- CuCs₂P [Cmcm], temperature: 300: Boltzmann equation in PET-OMat, on a structure that the potential relaxed and DFT didn't average lattice thermal conductivity at room temperature from the Boltzmann transport equation with a machine-learned potential 0.51 W/m·K, lattice thermal conductivity (LTC) along the highest-LTC direction, MLFF-based BTE, 300 K 0.62 W/m·K, Boltzmann-transport lattice thermal conductivity κl along the poorest-conducting direction at room temperature from a machine-learned force field 0.41 W/m·K, ratio of maximum to minimum directional lattice thermal conductivity at room temperature from the Boltzmann transport equation with a machine learning interatomic potential 1.50, isotropic average of κl at room temperature in the absence of isotopic disorder (MLFF-based Boltzmann transport calculation) 0.51 W/m·K, average phonon broadening relative to mode frequency at room temperature from the BTE with a machine-learning force field 7.1 %
- Bi₂OS₂ [C2/m]: r2SCAN+D4 heat of formation -0.71 eV per atom
- BiRbF₄ [R-3m]: r²SCAN mass density 5.61 g cm⁻³, energy above the convex hull of competing phases 22 meV atom⁻¹, cohesion energy 3.83 eV per atom; vs lab value: BiRbF4 (Fm-3m): density = 6.3 g/cm³
- BeP₂O₆ (beryllium metaphosphate) [C2/m]: r2SCAN+rVV10 calculated energy band gap 7.03 eV
- BaNiSn4 [Cmcm]: r²SCAN mass density 7.26 g cm⁻³, cohesion energy 3.63 eV per atom, electronic density of states at the Fermi level N(EF) 0.495 per eV per atom
- Na₅SbS₄Br₂ [Amm2]: GGA-PBEsol maximum longitudinal piezoelectric stress coefficient 0.52 C m⁻², hydrostatic charge constant (dh) 9.4 pC/N, max. k_t² 15.5 %, minimum principal converse piezoelectric coefficient d with the field along the polar axis -13.8 pC/N, max. thickness-shear k² 59.0 %, maximum effective transverse piezoelectric coefficient e31,f 0.97 C m⁻²
- HfBH [R-3m], wavelength: 633, thickness: 10: GGA-PBEsol minimum ħω_p over polarizations 4.36 eV, power reflection coefficient at 633 nm 55 %, LSPR quality factor −ε′/ε″ (λ = 633 nm) 0.13, CIE 1976 lightness (L*) 77, colour coordinate a* 1, CIE 1976 colour parameter b* 7
- Ca2MnCdSb2F2 [P-4m2]: HSE calculated energy band gap 1.34 eV
- TiSiSe₄ [C2/m]: r2SCAN+rVV10 net magnetic moment μ 0.00 Bohr magnetons per atom
- Pd2Hg [Immm]: phonons alone in PBEsol, at 300 K, with spin-orbit coupling ρph(300 K) with SOC 2.95 μΩ-cm, electron MFP at room temperature, SOC included 35.0 nm
- Na2InAlTe4 [I-42m]: r2SCAN+rVV10 mass density 4.86 g cm⁻³, energy above the convex hull of competing phases 2 meV atom⁻¹, cohesion energy 3.10 eV per atom
- Y₂CaC₆ [C2/m]: r²SCAN heat of formation -0.29 eV per atom